First-principles data

1. orthorhombic GaIr2Ge (Pmn21, orthorhombic): r2SCAN+rVV10 net magnetic moment 0.0 μB per atom